With the study of doping limits (r2SCAN+rVV10, against HSE06's band edges), we obtain for HgCu2GeTeSe3 in Cm, #8 an n-type dopability limit below the conduction-band minimum (CBM) of -0.04 eV, an EF − EV at the p-type doping limit of -0.06 eV and a lower of the n-type and p-type doping limits of -0.06 eV.